Simulation summary

Task: estimate the transition-state theory on HSE06-D3(BJ)//r2SCAN+rVV10 with a CCSD(T) cluster correction result for the etch step (*O)3Si(OH) + H2O(g) → (*O)2Si(OH)2 + *OH (H2O breaking the Si-O back bond, with a neighbouring group of the surface as the proton's relay) on (10-10) α-quartz SiO2 bearing 7.6 vicinal OH groups per nm² (1.31 nm² surface cell) (remark: r2SCAN+rVV10 missed its lab check on barriers).
Answer: log10 of the rate of crossing the barrier in s⁻¹ (from the gas at 1 Torr, per free site, 25 °C) -35.5, log10 of the rate of crossing the barrier in s⁻¹ (from the gas at 1 Torr, per free site, 250 °C) -19.8, log10 of the rate of crossing the barrier in s⁻¹ (from the gas at 1 Torr, per free site, 600 °C) -11.4, log10 of the rate constant of crossing the barrier in s⁻¹ (from the adsorbed state, 25 °C) -34.1, log10 of the rate constant of crossing the barrier in s⁻¹ (from the adsorbed state, 250 °C) -14.5 and log10 of the rate constant of crossing the barrier in s⁻¹ (from the adsorbed state, 600 °C) -4.2